{"formula": "BH2N(C(CH3)(NCH(CH3)2))(CH(CH3)2) adsorbed on Cu(111)", "xc": "r2SCAN+rVV10//rev-vdW-DF2", "remark": "the same calculation in rev-vdW-DF2 missed its lab check on binding energies", "harmonic free energy of adsorption at 10 Pa (200 °C) [eV]": -0.07, "harmonic free energy of adsorption at 10 Pa (300 °C) [eV]": 0.25, "harmonic free energy of adsorption at 10 Pa (400 °C) [eV]": 0.57}
{"formula": "AsGa", "case": "Ga_As center, charge -1, spin 1/2, about C3v symmetry, nucleus: Ga with 1 Ga at 2.39 Å and 3 As at 2.46 to 2.50 Å, 2.39 Å from the atom with the most spin, mean of 3 alike", "xc": "DD-PBE0 on HSE06 geometries", "remark": "rough, as it's sensitive to the k-mesh; the isotropic part lacks core polarization", "isotropic ⁶⁹Ga hyperfine coupling a [MHz]": 22.9, "axial ⁶⁹Ga hyperfine coupling b (A∥ = a + 2b) [MHz]": 5.92}